DFT results

With r²SCAN+rVV10//rev-vdW-DF2, we obtain for cyclo[C(CH2CH3)(O)CCCHCHCH] adsorbed on Mo(321) (remark: the same calculation in rev-vdW-DF2 missed its lab check) a formation energy (against CH4(g), H2O(g) and H2(g)) of 5.84 eV.
Calculations on acac adsorbed on Ni/Si-terminated NiSi(111) (acac: acetylacetonate) with rev-vdW-DF2 (remark: this method missed its lab check) yield a formation energy (against CH4(g), H2O(g) and H2(g)) of 3.07 eV.
With r²SCAN+rVV10//rev-vdW-DF2, we obtain for CH3C(CH)O adsorbed on the Ir(111) surface (remark: the same calculation in rev-vdW-DF2 missed its lab check) a formation energy (against CH4(g), H2O(g) and H2(g)) of 2.37 eV.
Calculations on HCO adsorbed on Al-terminated γ-TiAl(110) with r²SCAN+rVV10//rev-vdW-DF2 (remark: the same calculation in rev-vdW-DF2 missed its lab check; some starts fell apart, so it may be short-lived; the slab's lower magnetic state isn't used) yield a formation energy (against CH4(g), H2O(g) and H2(g)) of 0.97 eV.
With HISS, we obtain for Cl-doped amorphous Ga-Zn-O (one Cl_O, Ga:Zn = 1:1) (O site, pre-defect bonds 1.83/1.88 Å to Ga and 1.99 Å to Zn, EF = EC, vs. ½Cl2 and ½O2) (remark: a learned potential made the glass; not checked against measurements; one site in one model; includes a lasting rearrangement of the glass) a formation energy (charge +1) of 3.12 eV.
Calculations on near-interfacial H_i defect in an a-HfO2/a-InGaZn4O7 stack (amorphous InGaZn4O7 layer, 1.6 Å away from interface 2, bonded to 1 oxygen when the charge is +1, and to 1 hafnium and 2 zinc when it is -1, Fermi level at the top of the valence band of amorphous InGaZn4O7, with respect to H2 molecules) with r2SCAN (remark: one site in one model; not checked against measurements) yield a formation energy (charge +1) of -2.33 eV.
With r²SCAN+rVV10//rev-vdW-DF2, we obtain for cyclo[CH2CHCHCHCHCH] adsorbed on Rh(111) precovered with 7.9 CO per nm² (supercell area of 1.01 nm²) (remark: the same calculation in rev-vdW-DF2 missed its lab check on clean surfaces; the slab's lower magnetic state isn't used) a formation energy (against CH4(g) and H2(g)) of 5.15 eV and a change in adsorption energy from the clean surface (positive if weaker) of 0.66 eV.
Calculations on Cl-doped amorphous In-Zn-O (one Cl_O, In:Zn = 1:3) (O site whose first shell was Zn at 1.92, 1.96, 1.99 and 2.02 Å, electron chemical potential at the CBM, atomic chemical potentials set by ½Cl2 and ½O2) with HISS (remark: a learned potential made the glass; not checked against measurements; one site in one model; includes a lasting rearrangement of the glass) yield a formation energy (charge +1) of 0.87 eV.
With r²SCAN+rVV10//rev-vdW-DF2, we obtain for B2 adsorbed on Si-terminated PtSi(011) (axes b < a < c) (remark: the same calculation in rev-vdW-DF2 missed its lab check) a formation energy (against BH3(g) and H2(g)) of 0.11 eV.
Calculations on AlH2(N(CH3)3) adsorbed on Al/Ir-terminated IrAl(110) with rev-vdW-DF2 (remark: this method missed its lab check; a bond is so stretched that an adsorbate may be little more than its pieces; some starts fell apart, so it may be short-lived) yield a formation energy (against Al(s), CH4(g), NH3(g) and H2(g)) of -0.58 eV.
With HSE06 (relaxed in HSE06), we obtain for F on O's site in amorphous In-Ga-Zn oxide (In:Ga:Zn = 4:1:1) (at an O site originally bonded to Zn at 1.96 Å, In at 2.09 Å, In at 2.14 Å, In at 2.20 Å, Fermi level at the conduction band minimum, against ½F2 and ½O2) (remark: a learned potential made the glass; not checked against measurements; one site in one model) a formation energy (charge +1) of -1.21 eV and a formation energy (charge -1) of 1.51 eV.
Calculations on BHOC(CH3)(CHC(CH3)(O)) adsorbed on the Co (0001) facet with optB88-vdW//rev-vdW-DF2 (remark: the same calculation in rev-vdW-DF2 missed its lab check) yield a formation energy (against BH3(g), H2O(g), CH4(g) and H2(g)) of 2.26 eV.
With r²SCAN+rVV10//rev-vdW-DF2, we obtain for Ru(CH2CHCH2)(cod) adsorbed on Ru(0001) (cod: 1,5-cyclooctadiene) (remark: the same calculation in rev-vdW-DF2 missed its lab check) a formation energy (against Ru(s), CH4(g) and H2(g)) of 9.94 eV.
With HSE06 (relaxed in HSE06), we obtain for Cl_O in amorphous In-Ga-Zn-O (In:Ga:Zn = 3:2:1) (EF at the CB minimum, chemical potentials set to half the Cl2 and O2 energies, oxygen site previously 1.82 Å from Ga, 1.88 Å from Zn and 2.14 Å from In) (remark: a learned potential made the glass; not checked against measurements; one site in one model) a formation energy (charge +1) of 2.15 eV and a formation energy (charge -1) of 4.03 eV.
With HSE06, we obtain for an interstitial N2 molecule in amorphous InGaZnO4 (at a site beside a void where it rests at charge 0 as an N2 molecule, with N bonded to no metal, and N bonded to no metal, Fermi level at the conduction band minimum, against N2 gas) (remark: a learned potential made the glass; not checked against measurements; without dispersion; one site in one model) a formation energy (charge 0) of 0.28 eV.
With rev-vdW-DF2, we obtain for CH3C(CH)O adsorbed on the Cu(111) surface (remark: this method missed its lab check) a formation energy (against CH4(g), H2O(g) and H2(g)) of 3.50 eV.